DFT results

[r2SCAN+D3(BJ)] HfSeS [P3m1] (remark: doubtful): atomic volume = 23.9 Å³ per atom
[PBE] vanadium cobalt boride V3Co20B6 [#225]: atomic volume = 9.7 Å³ per atom
[r2SCAN+SOC] Ga3SbN4 [#156], in the unit cell of Ga3AlN4: total density of states (TDOS) at EF = 0.171 states/eV per atom
[PBEsol] manganese platinum oxide Mn3PtO [#115], under uniaxial strain of +0.8% in the [110] direction (remark: doubtful: the cells may differ in a second way, such as a distortion that only some of them made, so their differences needn't come from the stated change): average DOS within approximately ±0.4 eV of the Fermi level = 0.896 states/eV per atom, degree of spin polarisation around EF = 2.91 %, largest atomic spin magnetic moment = 2.772 Bohr magnetons, E_strain = -0.388 meV atom⁻¹
[PBE] rock salt niobium monocarbide [#225]: elastic stiffness constant C44 = 164.8 GPa, polycrystalline Poisson's ratio ν (Hill average) = 0.228, speed of sound (longitudinal, polycrystalline) = 8.592 km s⁻¹, aggregate shear-wave velocity VS = 5.103 km s⁻¹, Debye temperature (elastic) = 749.9 K [experimental value: C44 150 GPa (rock salt, single crystal), Poisson's ratio 0.21 (fcc), Debye temperature 740 K (NaCl type, from elastic constants)]
[PBE] GePbCSn [#115], -2.4% equibiaxial strain in (001), other strain components zero (remark: doubtful): average DOS within approximately ±0.2 eV of the Fermi level = 0.215 states/eV per atom, E_strain = 12.69 meV atom⁻¹
[Stillinger-Weber (force field)] Zn2Hg2SeSTe2 [#25]: atomic volume = 27.2 Å³ per atom
[PBEsol] indium germanide InGe [#119]: atomic volume = 22.1 Å³ per atom